Calculated properties

formula	system	functional	remark	result
α-cristobalite SiO2(101) with 4.9 single silanols per nm²	reaction Ga-O-H* + Hf(NMe2)4 → Ga-O-Hf(NMe2)3* + HNMe2 (next cycle's ligand exchange; following O-H* + GaMe3 → O-GaMe2* + CH4 and then O-GaMe2* + H2O → O-GaMe(OH)* + CH4 and then O-GaMe(OH)* + H2O → O-Ga(OH)2* + CH4; the grafted Ga is bonded to one O and one OH of the surface), 1.63 nm² cell	RPBE//r²SCAN+rVV10	r2SCAN+rVV10 missed its lab check on barriers; a barrierless path may exist; a lower path may exist; other bonds change too	activation barrier from the start of the path 0.38 eV; apparent barrier referenced to separated reactants -0.06 eV; E_a,rev (from adsorbed products) 0.83 eV; energetic span of the reaction path, desorption included (largest rise from any state to a later one) 0.54 eV
Si(100)-(2×1) slab fully Cl-capped at the dimers, one Cl per dimer atom	etch step (*Si)2(*SiCl)Si• + CH3Cl(g) → (*Si)2(*SiCl)SiCl + CH3(g) (the dangling bond taking Cl from CH3Cl), 1.18 nm² supercell	RPBE//r²SCAN+rVV10	r2SCAN+rVV10 missed its lab check on barriers; semilocal DFT tends to lower or remove radicals' barriers	activation energy from the adsorbed state 0.34 eV; energy of the TS referenced to the separated reactants 0.43 eV; reverse activation barrier relative to the adsorbed products 0.51 eV; effective barrier including desorption, defined as the largest rise from any state to a later state 0.43 eV